Calculated properties

- Ga$_{2}$CoRh$_{4}$Mg [P4/mmm, no. 123], [001]–[110] shear strain: +1.2%: MACE-MPA-0 (machine-learned potential) energy relative to the unstrained cell 0.635 meV/atom, shear stress 1.214 GPa
- CaCoF5 [C2/m]: DFT-PBEsol computed smallest direct gap 0.201 eV
- PdPt7Sn [Imm2]: DFT-r2SCAN density of states within about 0.2 eV of the Fermi level 0.997 states/eV per atom
- Ru$_{7}$Zr [Fm$\bar{3}$m, no. 225]: DFT-r2SCAN volume 14.4 Å³ per atom
- AuTa [P4/mmm, no. 123]: DFT-r2SCAN bulk modulus 212 GPa
- Ga4GeSb2Te [Cm]: SevenNet-0+D3(BJ) (machine-learned potential) shear modulus (Hill average) 12.27 GPa, Young's modulus (Hill average) 33.40 GPa, highest zone-centre vibration of the computed cell 230.3 cm⁻¹, energy relative to the I-42m order 11.91 meV/atom, Poisson's ratio (Hill average) 0.361, longitudinal speed of sound in a polycrystal 3.230 km/s
- TlAl$_{5}$Zr$_{12}$N$_{6}$ [P$\bar{6}$2m, no. 189]: DFT-PBEsol formation energy -1.21 eV per atom
- AlPt$_{2}$Mn [Cmmm, no. 65]: DFT-r2SCAN (remark: not the ground state) volume 14.6 Å³ per atom
- Au4Ag3 [Immm]: DFT-PBEsol elastic Debye temperature 191.1 K
- InB$_{4}$N$_{2}$As$_{3}$ [R3m, no. 160]: DFT-r2SCAN volume 12.6 Å³ per atom
- CuRh$_{5}$Fe$_{2}$ [I4/mmm, no. 139]: DFT-r2SCAN formation energy -0.04 eV per atom
- In$_{3}$V$_{2}$O$_{9}$ [P2$_{1}$, no. 4]: PBE+U lattice constant a 5.238 Å, lattice constant b 5.371 Å, lattice constant c 12.72 Å, β of the conventional cell 95.80 °
- GaAl$_{5}$P$_{5}$As [Pmm2, no. 25]: GFN1-xTB (tight binding) bulk modulus 69 GPa
- ordered W$_{0.5}$Mo$_{0.5}$S$_{2}$, 2D form: DFT-r2SCAN formation energy -0.94 eV per atom
- PdMn$_{7}$N$_{2}$ [P4/mmm, no. 123]: MACE-MPA-0 (machine-learned potential) (remark: not the ground state; without LO-TO splitting) highest zone-center phonon frequency 593 cm⁻¹
- MnHf$_{6}$AsP [P$\bar{6}$, no. 174], AFM, alternating (10$\bar{1}$0) planes: optPBE-vdW (remark: doubtful) largest spin moment on one atom 0.614 μB
- SnZrPtSe$_{6}$ [P312, no. 149], keeping the HfZrSnSe$_{6}$ lattice: DFT-HSE06 computed smallest direct gap 1.461 eV
- FeMnYGe$_{2}$ [I$\bar{4}$m2, no. 119], under biaxial strain of +1.5% in the (001) plane, other dimensions fixed: DFT (LDA) computed band gap 0.00 eV
- BiLuMg$_{2}$O$_{6}$ [R3, no. 146]: DFT-PBEsol formation energy -2.37 eV per atom
- SnTeS4 [P2/m], +3% shear strain between [100] and [010]: HSE06+D3 mean distance to the nearest neighbour 2.578 Å, shortest distance from Sn to its first shell of neighbours 2.565 Å, longest distance from Sn to its first shell of neighbours 2.571 Å
- Ag3Au3O4 [R-3m]: DFT-r2SCAN volume 16.6 Å³ per atom
- As$_{2}$SnTeSe$_{4}$ [P1, no. 1], keeping the Sb$_{2}$SnTeSe$_{4}$ lattice: Hartree-Fock computed band gap 7.20 eV
- ordered NbW$_{0.5}$Mo$_{0.5}$Co$_{4}$ [P3m1, no. 156]: DFT-r2SCAN (remark: doubtful: a missing or small moment may come from starting with too little spin, or none) volume 12.1 Å³ per atom
- Pt$_{4}$NbSe$_{8}$Te$_{2}$ [P3m1, no. 156]: r2SCAN+D3(BJ) volume 22.4 Å³ per atom
- SnCo$_{4}$Sc$_{5}$ [P4/mmm, no. 123]: DFT (LDA) elastic Debye temperature 387.6 K
- BiGd$_{2}$O$_{2}$ [I4/mmm, no. 139], (001) in-plane biaxial strain of +1%: DFT-r2SCAN density of states within about 0.2 eV of the Fermi level 0.130 states/eV per atom, spin polarisation near the Fermi level -3.06 %, largest spin moment on one atom 6.917 μB, energy relative to the unstrained cell 2.309 meV/atom, mean in-plane stress, positive in tension 1.735 GPa
- Zn4SnSiO8 [P3m1]: BLYP+D3 hole mass (harmonic mean over directions) 1.541 m_e
- NiY$_{2}$Ge$_{3}$ [P6/mmm, no. 191], (11$\bar{2}$0) in-plane biaxial strain of -1.5%: DFT-r2SCAN density of states within about 0.4 eV of the Fermi level 0.350 states/eV per atom, energy relative to the unstrained cell 5.861 meV/atom, mean in-plane stress, positive in tension -3.149 GPa
- Al$_{2}$In$_{3}$N$_{4}$As [Imm2, no. 44], (001) in-plane biaxial strain of -0.8%: DFT-PBEsol volume 15.3 Å³ per atom
- SnCu$_{5}$Si [P4/mmm, no. 123]: DFT-r2SCAN lattice constant a 3.980 Å, lattice constant c 6.141 Å, density 7.929 g/cm³, mean distance to the nearest neighbour 2.455 Å, shortest distance from Cu to its first shell of neighbours 2.367 Å, longest distance from Cu to its first shell of neighbours 3.071 Å
- Al$_{4}$Co$_{3}$Ag [P4/mmm, no. 123]: PET-OMat-S (machine-learned potential) elastic constant C44 81.14 GPa, Poisson's ratio (Hill average) 0.277, longitudinal speed of sound in a polycrystal 6.082 km/s, transverse speed of sound in a polycrystal 3.380 km/s, elastic Debye temperature 478.6 K
- Ga$_{3}$Se$_{2}$ [R$\bar{3}$m, no. 166]: SevenNet-0 (machine-learned potential) (remark: doubtful: it relaxed to a cell whose proportions differ from the given one's by over 8%; without LO-TO splitting) highest zone-center phonon frequency 176 cm⁻¹